ordered GeSe0.75S0.25 in P-1, No. 2, Br_Se center, atomically ordered alloy, substitution at the 2i Wyckoff site, 3 neighbouring Ge atoms, average site–Ge distance 2.56 Å | DD-RSH-CAM | shortest Br–Ge bond length, q = +1 2.64 Å | distance of the Br atom from the lattice site, charge +1 0.11 Å | shortest Br–Ge bond length, q = -1 2.63 Å | distance of the Br atom from the lattice site, charge -1 0.06 Å